Simulation summary

formula  symmetry  theory  remark  highest Γ-point phonon frequency [1/cm]
Ba2AlNbO6 (barium aluminum niobium oxide)  P4/mmm  MACE-MPA-0 (machine-learned potential)  without LO-TO splitting  631